First-principles data

r2SCAN+U predicts that orthorhombic KV$_{2}$O$_{7}$Se (Pnma, No. 62) has an electrons per atom (filled shells, K 3p) of 6.0, a band centre from the valence band top (filled shells, K 3p) of -12.44 eV, an electrons per atom (filled shells, V 3d) of 3.0, a band centre from the valence band top (filled shells, V 3d) of -3.97 eV, an electrons per atom (filled shells, Se 4p) of 2.0 and a band centre from the valence band top (filled shells, Se 4p) of -6.19 eV. r2SCAN meta-GGA predicts that cubic SnNi$_{2}$Mg (Fm$\bar{3}$m, No. 225) has an electrons per atom (filled shells, Ni 3d) of 9.1, a band centre from the Fermi level (filled shells, Ni 3d) of -1.82 eV, an electrons per atom (filled shells, Sn 5s) of 1.5, a band centre from the Fermi level (filled shells, Sn 5s) of -8.61 eV, an electrons per atom (filled shells, Sn 5p) of 3.5 and a band centre from the Fermi level (filled shells, Sn 5p) of -4.04 eV.